Calculated properties

compound, space group, functional, permittivity at 633 nm (ε1), permittivity at 633 nm (ε2)
Ba₃Al₂Sn₃, "Cmcm, #63", r²SCAN, 11, 19